{"formula": "Bi3SbTe6", "sg": "Pm", "case": "under biaxial strain of +1.5% in the (001) plane", "xc": "PBE+D3(BJ)", "energy relative to the unstrained cell [meV/atom]": 2.852, "mean in-plane stress, positive in tension [GPa]": 0.911}
{"formula": "K2CdZnAs2", "sg": "P-6m2", "xc": "WC", "remark": "doubtful: the cell is unstable against strain in DFT", "elastic constant C44 [GPa]": 15.47, "Poisson's ratio (Hill average)": 0.282, "longitudinal speed of sound in a polycrystal [km/s]": 3.577, "transverse speed of sound in a polycrystal [km/s]": 1.972, "elastic Debye temperature [K]": 216.2}
{"formula": "ErZr2NbNi8", "sg": "R3m", "xc": "DFT-PBE", "lattice constant a [Å]": 4.927, "lattice constant c [Å]": 24.05}
{"formula": "CuAu-ordered Ga2PAs", "sg": "P-4m2", "xc": "DFT-PBEsol", "lowest optical phonon at the zone centre (negative if imaginary) [cm⁻¹]": 85.25}
{"formula": "IrPt7Si8", "sg": "Pm", "xc": "MACE-MPA-0 (machine-learned potential)", "volume [Å³/atom]": 15.1}
{"formula": "WTiS3Se", "sg": "P3m1", "xc": "rVV10", "remark": "doubtful", "density of states within about 0.2 eV of the Fermi level [states/eV per atom]": 0.185}
{"formula": "Al2PAs", "sg": "R3m", "case": "under biaxial strain of -1% in the (0001) plane", "xc": "PET-OMat-S (machine-learned potential)", "energy relative to the unstrained cell [meV/atom]": 2.282, "mean in-plane stress, positive in tension [GPa]": -1.693}
{"formula": "CoRuSi2", "sg": "P4mm", "case": "3 GPa", "xc": "DFT-PBEsol", "volume [Å³/atom]": 11.9}